Computed values

1. reaction Ru(EtCp)(dmpd)* → Ru(cyclo[C(CHCH3)CHCHCHCH])(dmpd)* + H* on Ru(0001) precovered with 0.6 (EtCp) per nm², 1.59 nm² cell, dmpd: 2,4-dimethylpentadienyl: rev-vdW-DF2 (remark: this method missed its lab check on clean surfaces' barriers; any barrier to entering the layer is left out) TS energy vs. gas-phase reactant -0.88 eV
2. amorphous In-Ga-Zn oxide (In:Ga:Zn = 4:2:3), O atom (bonded to 3 In and 1 Zn; 2.58 Å from the defect) at interstitial H (charge -1; as H on metal; nearest metals Ga at 1.8 Å, In at 1.8 Å, Zn at 2.5 Å, In at 2.8 Å and Ga at 2.8 Å): LAK on r2SCAN geometries (remark: such values missed their lab check; a learned potential made the glass; usually not the lowest form at this charge) electric quadrupole coupling constant C_Q of the O-17 nucleus -2.15 MHz
3. interstitial oxygen in amorphous indium gallium oxide (In:Ga = 1:1), at a site where it rests at charge 0 as a peroxide ion, with O bonded to Ga at 2.00 Å, In at 2.16 Å, and O bonded to In at 2.22 Å, In at 2.34 Å, In at 2.53 Å: HSE06 hybrid DFT (remark: a learned potential made the glass; not checked against measurements, and a related check on crystals missed; a single hole may be bound too weakly; one site in one model) effective correlation energy U -0.86 eV
4. pristine monoclinic HfO₂(001), surface Hf atom (bonded to 6 O, and to O of the adsorbate; 1.1 Å below the adsorbate-free surface's top heavy atom) beside intact adsorbed MeOH, coverage 0.95 per nm²: HSE06 ΔSCF on r2SCAN+rVV10 geometries (remark: its lab check passed, but had no case like this; the surface is metastable, as it has a lower form; its calibration, in a metal, may not carry over; at best metastable, as a reacted form is lower; less sure for a transition metal in a compound) Hf 4f7/2 binding energy (referenced to the vacuum level of the adsorbate-free surface, calibrated to one measured line) 22.23 eV